Computed values

When monoclinic AgF$_{14}$K$_{2}$V$_{2}$ (space group #4) is calculated with r2SCAN+U+rVV10, the atomic volume is 14.3 A^3/atom.